DFT results

## aqueous cleavage of the Ge-Ge bond of GeH2-Ge on an edge of a ten-atom cage cut from germanium and capped with H, as on a (100) face (a cluster model of germanium) by water, 3 further explicit waters, in pure water, direct path with no adduct
ωB97M-V/C-PCM//B3LYP-D4 results
remark: this method missed its lab check; in ωB97M-V/SMD it lies below a neighboring minimum, so is no barrier from that side
Gibbs energy of the second transition state relative to the separated reactants (H transfer, 25 °C): 156.2 kJ/mol

## Ge–Si oxidation reaction between HO2⁻ and the GeH2F–SiH3 molecular cluster model of SiGe in aqueous solution, 3 further explicit waters, etchant at 1 mol/L, multistep oxidation
r2SCAN-D4/SMD//B3LYP-D4 results
remark: this method missed its lab check; the vibrations don't confirm a saddle
Gibbs energy of the second transition state relative to the separated reactants (Si-O forms and Ge-O breaks, 25 °C): 18.9 kJ/mol

## aqueous cleavage of the Ti-N bond of Ti(NH2)3-NHTi(NH2)3 (a cluster model of a nitrogen-rich nitride of Ti) by H2O2 (keeping its O-O bond), 3 further explicit waters, etchant at 1 mol/L, a path on which the metal first binds the new group
PBE0-D3(BJ)/SMD//B3LYP-D4 results
remark: this method missed its lab check; includes the metal's uptake of water; the metal may hold too few waters; forms with a further bridge, which can be much lower, were left out
Gibbs energy of the second transition state relative to the separated reactants (H transfer, 25 °C): -363.9 kJ/mol
Gibbs energy of the third transition state relative to the separated reactants (Ti-O forms, 25 °C): -374.1 kJ/mol
Gibbs energy of the third intermediate relative to the separated reactants (with the bond whole and a new group other than water on the metal, 25 °C): -448.0 kJ/mol

## attack of the F⁻ ion on Si(SiH3)3–Cl (a cluster mimicking halogen-etched silicon) with Si–Cl bond cleavage under aqueous conditions, 3 further explicit waters, etchant at 1 mol/L, associative path
ωB97M-V/SMD//B3LYP-D4 results
remark: this method missed its lab check; no saddle was found, so a constrained structure stands in for it
Gibbs energy of the second transition state relative to the separated reactants (Si-Cl breaks, 25 °C): -23.5 kJ/mol

## Ti(OH)3-NHTi(OH)3 + HCl reaction in water (Ti–N cleavage, cluster model of an oxidized Ti nitride surface), 3 further explicit waters, etchant at 1 mol/L, its parts already together, a path on which the metal first binds the new group
PBE0-D3(BJ)/SMD//B3LYP-D4 results
remark: this method missed its lab check; no saddle was found, so a constrained structure stands in for it; includes the metal's uptake of water; the metal may hold too few waters; forms with a further bridge, which can be much lower, were left out
Gibbs energy of the second transition state relative to the separated reactants (Ti-N breaks, 25 °C): -28.2 kJ/mol

## W–O bond cleavage in WO2(OH)-OWO2OH (a cluster model of WO3) by F⁻ in aqueous solution, 3 further explicit waters, etchant at 1 mol/L, a path on which the metal first binds the new group
r2SCAN-D4/SMD//B3LYP-D4 results
remark: this method missed its lab check; no saddle was found, so a constrained structure stands in for it; includes the metal's uptake of water; the metal may hold too few waters; forms with a further bridge, which can be much lower, were left out
Gibbs energy of the second transition state relative to the separated reactants (W-O breaks, 25 °C): -48.0 kJ/mol

## Ge-Si bond breaking by HF2⁻(aq) in SiGe modeled as a Ge(OH)F2-SiH3 cluster, 3 further explicit waters, etchant at 1 mol/L, associative path
ωB97M-V/C-PCM//B3LYP-D4 results
remark: this method missed its lab check; in ωB97M-V/SMD it lies below a neighboring minimum, so is no barrier from that side
Gibbs energy of the second transition state relative to the separated reactants (Ge-F forms and H transfer, 25 °C): 40.6 kJ/mol

## NH3-facilitated splitting of the Si–N linkage of Si(NH2)F2-N(SiH3)2 (a molecular model of silicon nitride) by water in aqueous media, 3 further explicit waters, etchant at 1 mol/L, associative path
r2SCAN-D4/SMD//B3LYP-D4 results
remark: this method missed its lab check; in ωB97M-V/SMD it lies below a neighboring minimum, so is no barrier from that side
Gibbs energy of the second transition state relative to the separated reactants (2 H transfers, 25 °C): 7.8 kJ/mol
Gibbs energy of the fifth transition state relative to the separated reactants (H transfer, 25 °C): -35.4 kJ/mol

## H3PO4-facilitated splitting of the Si–N linkage of Si(OH)3-NHSiF3 (a molecular model of silicon nitride) by water in aqueous media, 3 further explicit waters, etchant at 1 mol/L, associative path
r2SCAN-D4/SMD//B3LYP-D4 results
remark: this method missed its lab check; in ωB97M-V/SMD it lies below a neighboring minimum, so is no barrier from that side
Gibbs energy of the second transition state relative to the separated reactants (H transfer, 25 °C): 39.4 kJ/mol
Gibbs energy of the third transition state relative to the separated reactants (Si-N breaks, 25 °C): 38.3 kJ/mol

## Si–Si bond rupture on H₂O attack in aqueous medium (silicon represented by the cluster SiH2(SiH3)–SiH3), 6 further explicit waters, in pure water, direct path with no adduct
r2SCAN-D4/SMD//B3LYP-D4 results
remark: this method missed its lab check; in ωB97M-V/SMD it lies below a neighboring minimum, so is no barrier from that side
Gibbs energy of the second transition state relative to the separated reactants (H transfer, 25 °C): 96.7 kJ/mol

## reaction of the SiGe model cluster SiH(GeH3)2-GeH3 with OH⁻ and N(CH3)4⁺ in water that breaks the Si–Ge bond, 3 further explicit waters, etchant at 1 mol/L, its parts already together, associative path
PBE0-D3(BJ)/SMD//B3LYP-D4 results
remark: this method missed its lab check; no saddle was found, so a constrained structure stands in for it
Gibbs energy of the second transition state relative to the separated reactants (Si-Ge breaks, 25 °C): 45.5 kJ/mol

## wet-etch step in which HF in water breaks the Sn-O bond of the SnO2 cluster model Sn(OH)3-OSn(OH)3, 6 further explicit waters, etchant at 1 mol/L, a path on which the metal first binds the new group
PBE0-D3(BJ)/SMD//B3LYP-D4 results
remark: this method missed its lab check; in ωB97M-V/SMD it lies below a neighboring minimum, so is no barrier from that side; includes the metal's uptake of water; the metal may hold too few waters; forms with a further bridge, which can be much lower, were left out
Gibbs energy of the second transition state relative to the separated reactants (2 H transfers, 25 °C): -76.0 kJ/mol

## Si-Ge bond breaking by HF2⁻(aq) in SiGe modeled as a Si(SiH3)2(OH)-GeH3 cluster, 3 further explicit waters, etchant at 1 mol/L, associative path
r2SCAN-D4/SMD//B3LYP-D4 results
remark: this method missed its lab check; no saddle was found, so a constrained structure stands in for it; in ωB97M-V/SMD it lies below a neighboring minimum, so is no barrier from that side
Gibbs energy of the second transition state relative to the separated reactants (Si-Ge breaks, 25 °C): 38.6 kJ/mol

## reaction in which HF2⁻, accompanied by NH4⁺, splits the Si–N bond of the silicon nitride model fragment Si(NH2)3-NH2 in an aqueous medium, 3 further explicit waters, etchant at 1 mol/L, its parts already together, associative path
PBE0-D3(BJ)/SMD//B3LYP-D4 results
remark: this method missed its lab check
Gibbs energy of the second transition state relative to the separated reactants (H transfer, 25 °C): -30.0 kJ/mol
Gibbs energy of the third intermediate relative to the separated reactants (adduct, 25 °C): -38.0 kJ/mol

## the aqueous cleavage of the Si-Si bond of SiF3-SiH2SiH3 (a cluster model of silicon) by OH⁻, 3 further explicit waters, etchant at 1 mol/L, associative path
ωB97M-V/C-PCM//B3LYP-D4 results
remark: this method missed its lab check; in ωB97M-V/SMD it lies below a neighboring minimum, so is no barrier from that side
Gibbs energy of the second transition state relative to the separated reactants (2 H transfers, 25 °C): 9.8 kJ/mol

## the aqueous cleavage of the Si-O bond of Si(OSiH3)3-OH (a cluster model of SiO2) by water (helped by ethylenediamine), 3 further explicit waters, etchant at 1 mol/L, associative path
ωB97M-V/C-PCM//B3LYP-D4 results
remark: this method missed its lab check; in ωB97M-V/SMD it lies below a neighboring minimum, so is no barrier from that side
Gibbs energy of the second transition state relative to the separated reactants (H transfer, 25 °C): 34.4 kJ/mol